DFT results

alpha-Al2O3, fluorine incorporated on the oxygen sublattice
functional: r²SCAN with HSE06 band edges
remark: a charge may not be stable; the host's gap may be too narrow; the carriers probably lie mostly on the host's atoms; this method missed its lab check
E(−/+) - E_VBM: 7.67 eV
E_CBM - E(−/+): 0.44 eV

reaction NH* → H* + N* on N/Ti-terminated TiN(100)
functional: rev-vdW-DF2
remark: this method missed its lab check
forward activation barrier from the adsorbed reactant: 2.23 eV

pristine AlN (10-10) facet, surface N atom (bonded to 3 Al, and to Mo of the adsorbate; 0.1 Å above the adsorbate-free surface's top heavy atom) beside intact adsorbed MoO2Cl2, 1.08 nm⁻² coverage
functional: PBEsol ΔSCF on r²SCAN+rVV10 geometries
remark: its lab check passed, but had no case like this; partly dissociated, with a bond stretched by over 18%; at best metastable, as a reacted form is lower
BE(N 1s) relative to E_vac of the surface prior to adsorption (single-line experimental calibration): 402.41 eV
N 1s chemical shift referenced to the substrate's own N 1s line: 1.05 eV

single gas-phase pair of neutral Rb and Tc atoms, lowest-lying state found, unrestricted orbitals
functional: scalar-relativistic Hartree-Fock
remark: unlike r2SCAN's
N↑ − N↓ at 0.3 Å separation: 2
N↑ − N↓ at 1.6 Å separation: 2
N↑ − N↓ at 1.8 Å separation: 2
N↑ − N↓ at 2 Å separation: 4

antipolar orthorhombic (Pbca) Hf0.5Zr0.5O2 doped with 3.12 cat.% Mg, charge-compensated by oxygen vacancies on 1.56% of the O sites, in-plane lattice fixed to the polar phase's (001) plane at -1% biaxial strain, most stable orientation of this phase, one Zr16Hf15MgO63 special quasirandom structure
functional: PBEsol
remark: not checked against measurements
shortest cell edge in the pseudocubic setting: 4.983 Å
median of the three pseudocubic lattice parameters: 5.095 Å
length of the longest pseudocubic cell edge: 5.181 Å

ZnO in P63mc, I on O's site at the I2 stacking fault on (0001), charge +1
functional: r²SCAN
remark: not checked against measurements
dopant segregation energy at the site closest to the fault plane, taken from the side of the polar fault with the lower dopant energy, negative values meaning segregation is favored: -0.061 eV

β-Si3N4, phosphorus incorporated on the silicon sublattice next to oxygen incorporated on the nitrogen sublattice, charge +1, spin 1/2, on the N site with 3 Si at a mean 1.73 Å, about Cs symmetry, nucleus: P with 3 N at 1.65 to 1.66 Å, part of the defect and with the most spin
functional: DD-PBE0 on HSE06 geometries
remark: this charge is never the stable one
site spin magnetisation (Voronoi-cell integration): 0.534 electrons

the gas-phase dissociative ionization e⁻ + SbHBr → SbH + Br⁺ + 2 e⁻
functional: PBE0-D3(BJ)//ωB97X-D3(BJ)
remark: not checked against measurements
thermochemical threshold Eth(0 K): 14.44 eV